baddeleyite-type HfO2, hafnium-site lead (PbHf), M_tot = 1 μ_B at q = -1, M_tot = 0 μ_B at q = -2
functional: HISS
remark: one charge is never the lowest (negative U); this method missed its lab check
transition level ε(2-/-) measured from the VBM: 3.68 eV
transition level ε(2-/-) measured down from the CBM: 2.89 eV

N in place of one Mo atom 4.6 Å below the Si-terminated hexagonal MoSi2(10-11) surface, N relaxes off the site
functional: BEEF-vdW on rescaled rev-vdW-DF2 geometries
remark: the same calculation in rev-vdW-DF2 missed its lab check on pure metals
formation energy of substitutional N at the Mo site relative to NH3(g) − 3/2 H2(g) and Mo(s): 4.68 eV

interstitial H in amorphous In-Ga-Zn oxide (In:Ga:Zn = 3:1:2), 168-atom sample no. 1, Fermi level at the conduction band minimum, against ½H2
functional: HISS
remark: a learned potential made the glass; not checked against measurements
minimum formation energy among the sites for charge +1: -0.94 eV
formation energy E_f at the most favorable site for charge -1, with the -1 state restricted to the hydride: 0.41 eV
most-stable-site formation energy (charge -1, OH plus two adjacent trapped electrons): 0.41 eV

TiO2 in the rutile structure with Mg on 1 of the Ti sites and 1 O site left vacant in 8 formula units, (101) film strained to lattice-match SnO2, minimum-energy configuration among those sampled, P1 space group, ideal rutile coordinate system
functional: r2SCAN+rVV10
remark: not checked against measurements; for one orientation of the dopants; the cell is polar, so this may be a frozen ferroelectric's response; undoped rutile TiO2 comes out much too soft; includes local shifts around the defects
P_ion (formal charges): 17.7 μC cm⁻²

reaction TiHCpCl2* + H* → TiCpCl2* + H2* on Al-terminated γ-TiAl(110)
functional: optB88-vdW//rev-vdW-DF2
remark: the same calculation in rev-vdW-DF2 missed its lab check; only an estimate, as no saddle converged
activation energy relative to the separately adsorbed reactants: 1.10 eV

beta-NbPt3, r2SCAN-optimized geometry with lattice parameters a < b < c
functional: LAK
v_F (Fermi-surface average): 3.93 ×10⁵ m/s

intermetallic AuAl [P21/m, monoclinic], off-stoichiometric, +0.2 at.% Al, cell angle beta = 92 deg
functional: RPBE + dilute-defect thermodynamics
remark: the same calculation in r2SCAN missed its lab check on diffusion in compounds; a lower path may exist
effective activation energy at 300 °C of diffusion by the Au vacancy, formation plus migration (across (100)): 1.38 eV
effective activation energy at 300 °C of diffusion by the Al antisite-vacancy pair, formation plus migration (across (100)): 1.25 eV
effective activation energy at 300 °C of diffusion by the Au antisite-vacancy pair, formation plus migration (across (100)): 3.55 eV
effective activation energy at 300 °C of diffusion by the divacancy, formation plus migration (across (100)): 1.95 eV
effective activation energy at 300 °C of diffusion by the Al interstitial, formation plus migration (across (100)): 1.79 eV

isolated system of one neutral bromine atom and one neutral molybdenum atom, collision treated classically, repulsive wall only, lowest state found, as a function of relative translational energy
functional: scalar-relativistic MP2
remark: not checked against measurements
momentum-transport cross section for collisions at 100 eV: 4.70 Å²
momentum-transport cross section for collisions at 300 eV: 2.95 Å²
momentum-transport cross section for collisions at 1000 eV: 1.57 Å²
momentum-transport cross section for collisions at 3000 eV: 0.829 Å²

clean Si0.75Ge0.25(001)-(2×1) with a_in-plane = a_Si (ε = −1.0%), reaction SiH2Cl2(g) → SiHCl2* + H* (dissociative adsorption) at the two atoms of one dimer (bare Ge and bare Ge), lateral cell area of 2.36 nm²
functional: r2SCAN+rVV10
remark: one random arrangement of the alloy
d_Si-Ge (new bond, final state): 2.37 Å
d_H-Ge (new bond, final state): 1.54 Å

adsorbed iridium cluster of 3 atoms on clean AlN(10-10), minimum-energy configuration found, non-reacted with the surface
functional: r2SCAN+rVV10
remark: this method missed its lab check
cluster binding energy per atom vs. separated adatoms on the surface (positive = bound): 1.42 eV
single-atom removal energy, referenced to an isolated adatom on the surface: 2.24 eV
E_f/atom, referenced to the bulk metal: 2.31 eV
cluster binding energy per atom with respect to atoms in vacuum (> 0 if bound): 5.26 eV

amorphous ternary oxide containing indium and gallium in a mole ratio of 1 to 2, O atom (bonded to 3 Ga; 2.29 Å from the defect) at an O vacancy holding two H (charge 0; as two H on metals; the missing O was bonded to 4 Ga; nearest metals Ga at 1.6 Å, Ga at 2.1 Å, Ga at 2.3 Å, Ga at 2.3 Å and Ga at 3.2 Å)
functional: r²SCAN
remark: such values missed their lab check; a learned potential made the glass
¹⁷O QCC (C_Q): 5.48 MHz
EFG asymmetry parameter η: 0.14

atomic I adsorbed on Si-terminated MnP-type RhSi(011) (axes b < a < c)
functional: rev-vdW-DF2
adsorption zero-point energy difference, adsorbed minus free state: 0.01 eV
q_Bader(ads): -0.20 e
change in work function due to adsorption of one adsorbate per 1.58 nm²: -0.01 eV
highest harmonic wavenumber of the adsorbate: 106 cm⁻¹

the gas-phase dissociative ionization e⁻ + OsOCl4 → OsCl4 + O⁺ + 2 e⁻
functional: PBE0-D3(BJ)//ωB97X-D3(BJ)
remark: not checked against measurements; a ground state's spin is unsure
thermodynamic energy threshold E_thr at 0 K: 18.32 eV

gaseous Si(OMe)(OEt)⁺, doublet, cation of: ethoxo(methoxo)silicon
functional: ωB97X-D3(BJ)
Hirshfeld charge q(Si): 0.76 e
total Hirshfeld charge of the OCH₃ ligand: 0.10 e
net Hirshfeld charge on the ethoxide ligand: 0.14 e
Hirshfeld ρ_s(Si): 0.70
sum of Hirshfeld atomic spin populations over the methoxo ligand: 0.14
integrated Hirshfeld spin density on the ethoxo ligand: 0.16

H-terminated Si(001)-(2×1) with one subsurface C atom directly below the reaction site, reaction Ge2H6(g) + H* → GeH3* + GeH4(g) (exchange with a surface group; the molecule's Ge atom gives one of its own H atoms to the leaving group, and takes the surface's) at a surface Si atom, lateral cell area of 2.36 nm²
functional: transition-state theory on ωB97M-V//r2SCAN+rVV10 with a CCSD(T) cluster correction
remark: not checked against measurements
base-10 logarithm of the per-site rate (s⁻¹, per free site) of barrier crossing from the gas at 1 Torr and 400 °C: -7.0
base-10 logarithm of the per-site rate (s⁻¹, per free site) of barrier crossing from the gas at 1 Torr and 600 °C: -4.6
base-10 logarithm of the per-site rate (s⁻¹, per free site) of barrier crossing from the gas at 1 Torr and 800 °C: -3.1
base-10 logarithm of the per-site rate (s⁻¹, per free site) of barrier crossing from the gas at 1 Torr and 1000 °C: -2.0
base-10 logarithm of the rate constant (s⁻¹) at 400 °C, with the adsorbed state as the initial state: 0.7
base-10 logarithm of the rate constant (s⁻¹) at 600 °C, with the adsorbed state as the initial state: 3.7

gas-phase reaction Ti(CH3CH(CH3)O)4 → Ti(CH3CH(CH3)O)3(CH3) + CH3CHO
functional: r2SCAN-D4//PBE0-D3(BJ)
remark: not checked against measurements
molar reaction enthalpy at 298 K: 195.3 kJ/mol